Simulation summary

Calculations on CH₃CH(ads) → CH₂CH(ads) + H(ads) on Si-terminated PtSi(011) (axes b < a < c) with rev-vdW-DF2 (remark: not checked against measurements) yield a reaction energy (each species adsorbed separately) of -0.51 eV.